Hf₄CN₃ (space group No. 221) by GGA-PBE => density of states within about 0.2 eV of the Fermi level 0.256 states/eV per atom
CuLaGe (space group No. 194), in the unit cell of LaCuSn by rSCAN (remark: doubtful) => density of states within about 0.2 eV of the Fermi level 0.142 states/eV per atom